[DFT-r2SCAN] KLi2F3 (space group Immm), +0.8% biaxial strain in the (010) plane: volume = 11.5 Å³/atom
[DFT-r2SCAN] ordered In0.5Al0.5Sb (space group #25): bulk modulus = 50 GPa